First-principles data

ωB97X-D3(BJ) run on gaseous In(NCO)2⁻, singlet, anion of: bis(isocyanato)indium finished: In Hirshfeld charge = 0.22 e, Hirshfeld charge on each isocyanato ligand = -0.61 e
LAK on r²SCAN geometries run on amorphous multicomponent oxide with In, Ga and Zn cations in a mole ratio of 4:2:3, O atom (bonded to 2 In and 2 Zn at 1.95 to 2.18 Å), defect-free, quenched sample 3 (remark: such values missed their lab check; a learned potential made the glass; the sign means little, as η is near 1) finished: ¹⁷O C_Q = 2.36 MHz
rev-vdW-DF2 run on Ge(100)-(2×1), with one H on each dimer atom, band of the umbrella of CH3 bonded to N (3 modes per cell) at the reacting site after the step Ge-H* + Hf(NEtMe)4 → Ge-Hf(NEtMe)3* + HNEtMe, 1.3 nm² cell (remark: not checked against measurements; the product may have lower forms) finished: infrared intensity per cell for polarization perpendicular to the surface = 7.1 km/mol
a collision-limit estimate on ωB97M(2)//PBE0-D3(BJ) run on gas-phase reaction GeMe(OH)3 → Ge(OH)3 + Me (remark: not checked against measurements) finished: log10 of an upper bound on the high-pressure rate constant in s⁻¹ at 200 °C = -19.8, log10 of an upper bound on the high-pressure rate constant in s⁻¹ at 300 °C = -13.1, log10 of an upper bound on the high-pressure rate constant in s⁻¹ at 400 °C = -8.4
HSE06 on r²SCAN geometries run on amorphous multicomponent oxide with In, Ga and Zn cations in a mole ratio of 1:1:2, In atom (neighbours O at 2.11, 2.16, 2.20, 2.25, 2.25 and 2.26 Å; nearest metal Zn at 3.03 Å; 4.66 Å from the defect) at an O vacancy (charge +1; the missing O was bonded to 1 In, 1 Ga and 2 Zn; nearest metals Ga at 1.7 Å, Zn at 2.2 Å, In at 2.4 Å, Zn at 2.9 Å and Ga at 3.2 Å) (remark: a learned potential made the glass; this form is never the stable one in HSE06) finished: s-channel spin population in the atom's projector augmented-wave sphere = 0.002 electrons, np↑ − np↓ within the atomic PAW sphere = 0.002 electrons, d-orbital spin population in the atom's PAW sphere = 0.001 electrons
TASK run on Ni5Al3 [Cmmm], with the a axis shorter than b (remark: not checked against measurements) finished: spin-summed Fermi surface area = 24.3 Å⁻², average Fermi velocity = 4.50 ×10⁵ m/s, density of states at the Fermi level = 0.450 states/(eV atom)
rev-vdW-DF2 with HSE06 band edges run on tungstenite (WS2) [P6_3/mmc], Gd_{W} center, with the pure elements as reservoirs (remark: not converged with the cell's size; the guest's 4f shell is frozen; not checked against measurements) finished: formation energy for EF in the middle of the band gap = 0.41 eV, equilibrium charge state for a mid-gap Fermi level = -1 e
rev-vdW-DF2 run on trimethylgallium, Ga(CH3)3, on bare Ru(0001), coverage 0.99 per nm², intact (remark: the same calculation in r2SCAN+rVV10 missed its lab check; at best metastable, as a reacted form is lower in r2SCAN+rVV10) finished: Ead (negative values indicate attraction to the surface) = -1.47 eV
HSE06 run on baddeleyite (ZrO2), N_{O}-H_{i} complex, charge -1, spin 1/2, on the O site with 3 Zr at a mean 2.09 Å, about C1 symmetry, nucleus: Zr with 7 O at 2.05 to 2.30 Å, 5.77 Å from the atom with the most spin (remark: not checked against measurements; this charge is never the stable one) finished: ⁹¹Zr quadrupole coupling constant CQ = -25.0 MHz, EFG asymmetry parameter η = 0.25
ωB97M-V//PBE0-D3(BJ) run on the gas-phase reaction AsEtCl2 → AsCl2 + Et finished: reaction enthalpy for bond cleavage at 298 K = 253.2 kJ/mol, reaction free energy at 298 K and 1 bar = 196 kJ/mol, reaction free energy at 500 K and 1 bar = 157 kJ/mol, reaction free energy at 700 K and 1 bar = 119 kJ/mol
RPBE//rev-vdW-DF2 run on TiI4* + AlH2* ⟶ AlH2I* + TiI3* step at the Al-terminated γ-TiAl (110) slab (remark: this method puts whole depositions too far uphill; may include the slab's own magnetism; an adsorbed state has a lower form, perhaps behind a barrier; a bond is so stretched that an adsorbate may be little more than its pieces) finished: reaction energy for separately adsorbed reactants and products = -1.39 eV
r²SCAN+rVV10 run on polar orthorhombic (Pca21) Hf0.5Zr0.5O2 with La on 6.25% of the cation sites and Ta on 6.25% of the cation sites, (001) film at 0% biaxial strain, one quasi-random Hf14Zr14La2Ta2O64 cell finished: calculated density = 8.271 g cm⁻³, effective IR-active phonon frequency = 292 cm^-1
rev-vdW-DF2//r²SCAN+rVV10 run on clean (110) surface of tungsten, bis(ethylbenzene)molybdenum adsorbed on a full inhibitor layer of (dimethylamino)trimethylsilane (bound by SiMe3(NMe2) → SiC5H14N* + ½ H2; 2.0 per nm²), less one molecule per cell,, 1.48 nm² cell (remark: not checked against measurements; a structure isn't fully relaxed) finished: adsorption energy of the intact molecule, negative when bound = -1.96 eV
HSE06 on r²SCAN geometries run on amorphous InGaZnO4, O atom (bonded to 1 In and 2 Ga at 1.86 to 2.16 Å), defect-free, quenched sample 6 (remark: such values missed their lab check; a learned potential made the glass) finished: ¹⁷O C_Q = 5.91 MHz
HSE06-D3(BJ)//r²SCAN+rVV10 run on a-Si3N4 with coverages of 4.3 nm⁻² for F and 4.3 nm⁻² for NH, etch step (*N)3SiF + COF2(g) → (*N)2SiF2 + *N(COF) (COF2 breaking the Si-N back bond), at the Si that starts bonded to F at 1.58, N at 1.73, N at 1.77 and N at 1.80 Å, whose 1.77 Å bond breaks, 1.16 nm² cell (remark: its edge-sharing tetrahedra may be unusually reactive; one patch of a glass that a learned potential made; one site of one small amorphous model; the surface is metastable, as it has a lower form) finished: calculated thin-slab band gap including surface states with the products adsorbed = 5.04 eV
r²SCAN run on In2O3 with an amorphous structure, O atom (bonded to 4 In; 2.54 Å from the defect) at an O vacancy (charge 0; the missing O was bonded to 4 In; nearest metals In at 1.6 Å, In at 1.8 Å, In at 2.2 Å, In at 2.5 Å and In at 3.6 Å) (remark: such values missed their lab check; a learned potential made the glass) finished: ¹⁷O C_Q = 2.39 MHz, EFG asymmetry parameter η = 0.47
optB88-vdW//r²SCAN+rVV10 run on Si(100)-(2×1), with one NH2 and one H on each dimer, and every NH2 on the same side of the row, inhibitor layer of aniline (bound by aniline → C6H6N* + H*, opening a bond of the surface), 1.18 nm² cell (remark: r2SCAN+rVV10 missed its lab check on layers' densities and losses; this layer may not form) finished: ΔE per molecule added, θ = 0 → 0.8 nm⁻² = -0.85 eV, ΔE per molecule added, θ = 0.8 → 1.7 nm⁻² = -1.02 eV, ΔE per molecule added, θ = 1.7 → 2.5 nm⁻² = -0.73 eV, ΔE per molecule added, θ = 2.5 → 3.4 nm⁻² = -0.07 eV
r²SCAN with a full core hole run on amorphous multicomponent oxide with In, Ga and Zn cations in a mole ratio of 3:1:1, O atom (neighbours Zn at 1.89 Å (which has 3 O), Zn at 1.97 Å (4 O), Zn at 2.04 Å (4 O), Zn at 2.12 Å (4 O); 3.14 Å from the defect) at an O vacancy (charge +2; the missing O was bonded to 1 In and 3 Zn; nearest metals Zn at 2.2 Å, Zn at 2.6 Å, In at 2.7 Å, Zn at 2.7 Å and Zn at 3.3 Å), 1 eV broadening, energy scale calibrated to ZnO's measured peak (remark: not checked against measurements; a learned potential made the glass) finished: O K-edge XAS cross section at the maximum of the sole peak = 1.30 Mb
r²SCAN+rVV10 run on Ag6 cluster on Ir(111), lowest form found, unreacted with the surface (remark: this method missed its lab check) finished: Eb = [n E_adatom/slab − E_cluster/slab − (n − 1) E_slab]/n = 0.18 eV, binding energy of one atom to the rest of the adsorbed cluster, relative to an isolated adatom (positive if bound) = 0.27 eV, energy per atom above the bulk-metal reference = 0.03 eV, mean adsorption energy per atom relative to free atoms (positive = exothermic) = 3.14 eV, ΔE of fission into supported clusters of size 4 and 2 = 0.44 eV, ΔE of fission into supported clusters of size 3 and 3 = 0.39 eV
r²SCAN+rVV10 run on bare Mo(110), GaCl3 adsorbed on a full inhibitor layer of (dimethylamino)trimethylsilane (bound by SiMe3(NMe2) → SiC5H14N* + ½ H2; 2.0 per nm²), 1.54 nm² cell finished: d_min(Cl_molecule–Mo_surface) = 2.58 Å, minimum Ga(molecule)–C(inhibitor) distance = 1.94 Å, elevation of the precursor's Ga above the highest non-hydrogen atom of the undisturbed layer = -1.3 Å, net Bader charge of the adsorbed molecule = -0.50 e
rev-vdW-DF2 run on the reaction SiH2N(CH3)2* → SiHN(CH3)2* + H* on Si-terminated TaSi2(10-12) (remark: not checked against measurements) finished: reaction energy for separately adsorbed reactants and products = -0.06 eV
ωB97M-V//ωB97X-D3(BJ) run on gas-phase dissociative ionization e⁻ + PH2(SiMe3) → PH2 + SiMe3⁺ + 2 e⁻ (remark: not checked against measurements) finished: thermochemical threshold at 0 K = 9.34 eV
HSE06 ΔSCF on r²SCAN+rVV10 geometries run on gaseous bis(acetylacetonato)palladium (Pd(acac)2), C atom (bonded to H and 2 C; one of 2 alike), isolated molecule (remark: its lab check passed, but lacked some of these elements) finished: carbon 1s ionisation energy referred to the vacuum level and calibrated against one measured line = 289.54 eV, ΔBE(C 1s) vs. gas-phase CH4 (reference C bonded to 4 H) = -1.30 eV
DD-RSH-CAM run on zinc blende InSb, P_{Sb} center (remark: this method missed its lab check) finished: stable dopant charge state q (the only one) = 0.00 e